Calculated properties

Calculations on Pd₂Au intermetallic in Immm with r2SCAN (remark: the magnetic order is undecided) yield a maximum on-site magnetic moment of 0.21 Bohr magnetons, a saturation magnetization of 0.11 T, a magnitude of the spin polarization at the Fermi level of 55 % and a min(E_non-FM) − EFM of 3 meV per magnetic atom. Experiment gives TaSi2 (P6222) a density of 9.07 g/cm³ (hexagonal, X-ray density). Calculations on C40 TaSi₂ in P6₂22 with r2SCAN yield a density ρ of 9.12 g/cc, an energy relative to competing phases of -97 meV per atom, a cohesive energy per atom of 6.20 eV per atom and a D(EF) of 0.32 per eV per atom.